Calculated properties

Q: What does HSE06+D3(BJ) give for BTe (space group P$\bar{3}$m1)?
A: The computed band gap is 2.28 eV.

Q: What does DFT (r2SCAN) give for In$_{2}$Al$_{3}$GaAs$_{4}$P$_{2}$ (space group Cm) (under 1 GPa)?
A: The computed band gap is 1.11 eV.

Task: estimate the LAK result for HfMoWC$_{2}$ (space group R3m).
Answer: density of states within about 0.2 eV of the Fermi level 0.613 states/eV per atom

Task: estimate the BEEF-vdW result for Zr$_{5}$TaAu$_{2}$ (space group P$\bar{4}$m2).
Answer: computed band gap 0.00 eV

Task: estimate the DFT-PBEsol result for AuCd$_{4}$ (space group I4/mmm) (remark: without LO-TO splitting).
Answer: highest zone-center phonon frequency 146 cm-1

Q: What does rVV10 give for ordered MgVI$_{0.5}$Br$_{3.5}$ (space group Cm) (remark: not the ground state; doubtful)?
A: The mean electron effective mass is 2.14 m_e.

Q: What does DFT-PBEsol give for YBiSbInO6 (space group R3) (at 2 GPa) (remark: without LO-TO splitting)?
A: The highest zone-center phonon frequency is 622 cm-1.

Q: What does DFT (r2SCAN) give for IrBiS (space group Pca2$_{1}$)?
A: The hole mass (harmonic mean over directions) is 0.478 m_e.